Compound  Case  Functional  Remark  NQCC C_Q for ¹⁷O [MHz]
InGaZnO₄ (amorphous, quench rate = 270 K/ps)  O atom (bonded to 1 In, 1 Ga and 2 Zn; 2.56 Å from the defect) at an O vacancy (charge +2; the missing O was bonded to 1 In and 2 Zn; nearest metals Zn at 1.9 Å, Zn at 2.3 Å, In at 2.4 Å, Zn at 3.3 Å and In at 3.3 Å)  HSE06 on r2SCAN geometries  such values missed their lab check; a learned potential made the glass  3.59